First-principles data

α-Al$_2$O$_3$ (R-3c), Si–Mg complex (Si$_{\mathrm{Al}}$–Mg$_{\mathrm{Al}}$), charge +1, spin 1/2, about C1 symmetry, nucleus: O with 3 Al at 1.87 to 2.05 Å and 1 Mg at 2.33 Å, with the most spin
functional: r2SCAN on HSE06 geometries
¹⁷O C$_Q$: -9.46 MHz
atomic spin population (Voronoi partitioning): 0.585 electrons

monoclinic ZrO$_2$, Ru at the Zr position (Ru$_{\mathrm{Zr}}$), charge +1, spin 3/2, about C1 symmetry, nucleus: O with 1 Ru at 1.87 Å and 2 Zr at 2.15 to 2.23 Å, 1.87 Å from the atom with the most spin
functional: r2SCAN on HSE06 geometries
¹⁷O C$_Q$: -4.31 MHz
atomic spin population (Voronoi partitioning): 0.215 electrons

m-HfO$_2$, Y–Mg complex (Y$_{\mathrm{Hf}}$–Mg$_{\mathrm{Hf}}$), charge 0, spin 1/2, about C1 symmetry, nucleus: O with 1 O at 1.32 Å, 1 Hf at 2.29 Å and 1 Mg at 2.30 Å, with the most spin
functional: PBEsol on HSE06 geometries
remark: the sign means little, as η is near 1
¹⁷O C$_Q$: 13.4 MHz

HfZrO$_4$ (Pc), vacancy–Ta complex (V$_{\mathrm{O}}$–Ta$_{\mathrm{Hf}}$), polar orthorhombic phase, Hf and Zr in alternate (001) planes, charge -2, spin 1/2, on the O site with 1 Hf and 2 Zr at a mean 2.11 Å, about C1 symmetry, nucleus: O with 2 Zr at 2.03 to 2.16 Å and 1 Hf at 2.09 Å, 3.61 Å from the atom with the most spin
functional: PBEsol on HSE06 geometries
remark: the sign means little, as η is near 1
¹⁷O C$_Q$: 0.99 MHz

MgO (Fm-3m), Ti on Mg's site next to a vacancy of O, charge +1, spin 1/2, about C2v symmetry, nucleus: O with 6 Mg at 2.09 to 2.11 Å, 4.67 Å from the atom with the most spin, mean of 2 alike
functional: r2SCAN on HSE06 geometries
¹⁷O C$_Q$: -0.30 MHz
atomic spin population (Voronoi partitioning): -0.002 electrons

ZrSiO$_4$ (I4$_1$/amd), La–La complex (La$_{\mathrm{Zr}}$–La$_{\mathrm{Zr}}$), charge +2, spin 2, about C2 symmetry, nucleus: O with 1 Si at 1.60 Å, 1 Zr at 2.15 Å and 1 La at 2.46 Å, 2.4 Å from the atom with the most spin, mean of 2 alike
functional: r2SCAN on HSE06 geometries
remark: the defect's images may have set the spin's place
¹⁷O C$_Q$: 3.58 MHz
atomic spin population (Voronoi partitioning): 0.122 electrons

rutile TiO$_2$, Ru at the Ti position (Ru$_{\mathrm{Ti}}$), charge +2, spin 1, about C2 symmetry, nucleus: O with 3 Ti at 1.93 to 1.99 Å, 3.98 Å from the atom with the most spin, mean of 2 alike
functional: r2SCAN on HSE06 geometries
¹⁷O C$_Q$: 1.36 MHz
atomic spin population (Voronoi partitioning): 0.005 electrons

HfSiO$_4$ (I4$_1$/amd), Mn at the Hf position (Mn$_{\mathrm{Hf}}$), charge +2, spin 5/2, about Cs symmetry, nucleus: O with 1 Si at 1.66 Å, 1 Mn at 1.85 Å and 1 Hf at 2.21 Å, 1.85 Å from the atom with the most spin
functional: HSE
remark: the sign means little, as η is near 1
¹⁷O C$_Q$: 5.82 MHz
quadrupolar asymmetry parameter η$_Q$: 0.91